First-principles data

At the RPBE//r2SCAN+rVV10 level, the reaction SiMe2(NMe2)2 → SiMe2(NMe2)* + NMe2* (dissociative adsorption) on clean (100) surface of TiN (1.16 nm² surface cell) (remark: not checked against measurements) shows a reaction energy relative to the separated reactants of 1.49 eV.
At the r2SCAN+rVV10//rev-vdW-DF2 level, SiSiSi(ads) → Si2(ads) + Si(ads) on the Mo(110) surface (remark: not checked against measurements) shows an energy of reaction with all species adsorbed separately of -0.20 eV.
At the RPBE//r2SCAN+rVV10 level, the reaction MoCl5 → MoCl4* + Cl* on clean Rh(111) (0.99 nm² supercell) (remark: not checked against measurements; its electronic state is in doubt; r2SCAN+rVV10's magnetism here may be an artefact) shows an adsorbed-product state energy with respect to the isolated reactants (with annealing of the surface) of -2.15 eV.
At the HSE06-D3(BJ)//r2SCAN+rVV10 level, the reaction O-H* + Mo(C6H6)2 → O-Mo(C6H6)(C6H6·H)* on SiOCH, modeled as methylated amorphous SiO2 with 2.8 Si-CH3 and 1.4 OH per nm² (1.45 nm² supercell) (remark: not checked against measurements; a structure isn't fully relaxed; one patch of a glass that a learned potential made; the slab may have a lower form) shows a ΔE, separated reactants → adsorbed products of -0.40 eV.
According to rev-vdW-DF2//r2SCAN+rVV10, the reaction Si2Cl6 → SiCl3* + SiCl3* on clean W(110) (1.13 nm² supercell) (remark: not checked against measurements) has a ΔE, separated reactants → adsorbed products of -3.97 eV.
At the RPBE//rev-vdW-DF2 level, the reaction Ru(EtCp)(dmpd)* + O* → Ru(dmpd)* + cyclo[C(CH2CH3)(O)CHCHCHCH]* on Ru(10-15) (dmpd: 2,4-dimethylpentadienyl) (remark: this method puts whole depositions too far uphill) shows an energy of reaction with all species adsorbed separately of 0.17 eV.
At the r2SCAN+rVV10//rev-vdW-DF2 level, the reaction MoF6* + SiH3* → MoF5* + SiH3F* on the Si-terminated tetragonal MoSi2(112) surface (remark: this method puts whole depositions too far uphill) shows an energy of reaction with all species adsorbed separately of -0.17 eV.
At the RPBE//rev-vdW-DF2 level, the reaction HBr* → Br* + H* on Si-terminated C54-TiSi2(111) precovered with 8.8 Br per nm² (surface cell area 1.36 nm²) (remark: not checked against measurements; the surface itself rearranges; an adsorbed state may be short-lived; the layer has a lower arrangement that the search missed; the search may have missed a lower arrangement of the layer; may include a further rebuilding of the surface; the layer is metastable) shows an energy of reaction with all species adsorbed separately of -0.25 eV.
According to r2SCAN+rVV10, the reaction N-H* + HfCp(NMe2)3 → N-Hf(C5H5)(NMe2)2* + HNMe2 (HfCp(NMe2)3 = (cyclopentadienyl)tris(dimethylamido)hafnium) at a full inhibitor layer of 1,2,4-triazole (bound by triazole + NH2* → C2H2N3* + NH3; 3.4 per nm²), less one molecule per cell, on amorphous Si3N4 with 4.3 NH2 and 4.3 NH per nm² (1.16 nm² cell) (remark: not checked against measurements; its edge-sharing tetrahedra may be unusually reactive; one patch of a glass that a learned potential made; the slab has a lower form) has a ΔE, separated reactants → adsorbed products of 0.14 eV and an energy of the separated products relative to the separated reactants of 0.06 eV.
At the optB88-vdW//rev-vdW-DF2 level, the reaction cyclo[CCHCH(O)CHCHCH]* + O* → cyclo[CCCH(O)CHCHCH]* + OH* on Ir(211) (remark: not checked against measurements) shows an energy of reaction with all species adsorbed separately of 0.02 eV.
At the rev-vdW-DF2//r2SCAN+rVV10 level, the etch step HCl(g) → Cl (on 3 Ti) + H (on 3 Ti) (HCl breaking its H-Cl bond) on clean Ti(0001) (1.19 nm² surface cell) (remark: not checked against measurements; its electronic state is in doubt; r2SCAN+rVV10's magnetism here may be an artefact) shows a reaction energy from the separated reactants to the product of -3.97 eV.
According to optB88-vdW//r2SCAN+rVV10, the reaction HfCp2Cl2 → Hf(C5H5)2Cl* + Cl* (HfCp2Cl2 = dichlorobis(cyclopentadienyl)hafnium) on amorphous Al2O3 surface bearing 7.2 OH groups per nm² (1.11 nm² supercell) (remark: not checked against measurements; one patch of a glass that a learned potential made; the product isn't quite the equation's; the slab has a lower form) has a ΔE, separated reactants → adsorbed products of -1.53 eV.
At the optB88-vdW//r2SCAN+rVV10 level, the reaction HfCp(NMe2)3 → C11H22HfN3* + H* (by C-H scission; HfCp(NMe2)3 = (cyclopentadienyl)tris(dimethylamido)hafnium) at a full inhibitor layer of iodoethane (bound by EtI → C2H5* + I*; 2.7 per nm²) on clean Cu(111) (1.48 nm² supercell) (remark: not checked against measurements; a product has no bond to the surface, and might desorb; the inhibitors move aside, over an unknown barrier) shows a ΔE, separated reactants → adsorbed products of -0.18 eV.
At the r2SCAN+rVV10//rev-vdW-DF2 level, the reaction iPr-amd* → CH3CH(CH3)NCCH3* + CH3CH(CH3)N* on Si-terminated CoSi2(111) (iPr-amd: N,N'-diisopropylacetamidinate) (remark: not checked against measurements) shows an energy of reaction with all species adsorbed separately of -0.04 eV.
According to optB88-vdW//rev-vdW-DF2, CH3CH(CH2)NC* + O* -> CH3C(CH2)NC* + OH* on Ni (111) (remark: not checked against measurements) has an energy of reaction with all species adsorbed separately of 0.01 eV.
According to RPBE//rev-vdW-DF2, the reaction (CH3)3CN* → CH3C(CH2)(CH3)N* + H* on Si-terminated Mo5Si3(110) (remark: not checked against measurements) has an energy of reaction with all species adsorbed separately of 0.12 eV.
According to RPBE//rev-vdW-DF2, the surface dissociation step C2H2(ad) → 2 CH(ad) on IrAl(110), Al/Ir termination (remark: not checked against measurements) has an energy of reaction with all species adsorbed separately of 1.05 eV.
According to RPBE//rev-vdW-DF2, CCHCCHC* decomposition to CCHC* and CHC* over the Si-terminated (210) facet of TiSi (lattice parameters ordered b < c < a) (remark: not checked against measurements) has an energy of reaction with all species adsorbed separately of 0.44 eV.
At the rev-vdW-DF2 on r2SCAN+rVV10 geometries level, the reaction C=C + H2O → C(OH)-CH of one molecule with one C=C bond in a-C:H with a hydrogen content of 36 at.% (simulation cell C96H54) (on average for 3 bonds taken as representative) (remark: the same calculation in r2SCAN+rVV10 missed its lab check on reaction energies; the glass is a bond-switching model) shows a ΔEr with respect to the isolated gas molecule and the empty glass host (exothermic if < 0) of 0.67 eV.
At the rev-vdW-DF2 level, the reaction SiBrCl2* → SiBrCl* + Cl* on Si-terminated Mo3Si(110) (remark: not checked against measurements) shows an energy of reaction with all species adsorbed separately of 0.09 eV.
At the RPBE//rev-vdW-DF2 level, the reaction Al(MeCp)I2* → Al(MeCp)I* + I* on Al/Sc-terminated Al3Sc(111) (remark: this method puts whole depositions too far uphill; an adsorbate has partly split) shows an energy of reaction with all species adsorbed separately of -0.34 eV.
According to rev-vdW-DF2//r2SCAN+rVV10, the etch step (*Ge)2GeBr2 + HBr(g) → (*Ge)GeBr3 + *GeH (HBr breaking the Ge-Ge back bond; once the site has reacted with 1 Br2) on Ge(100)(2×1) with two Br atoms per dimer (one on each Ge) (1.28 nm² surface cell) (remark: not checked against measurements; includes the strain of a crowded layer; one ligand starts as a bridge to another atom; other bonds change too) has a reaction energy from separated reactants to product of 1.28 eV.
At the rev-vdW-DF2 level, Ta(NH)I5_ad + H_ad → Ta(NH)I4_ad + HI_ad on TaN(10-11) (ε phase, N-terminated) (remark: this method puts whole depositions too far uphill; a pose with a barely broken bond is lower) shows an energy of reaction with all species adsorbed separately of -1.43 eV.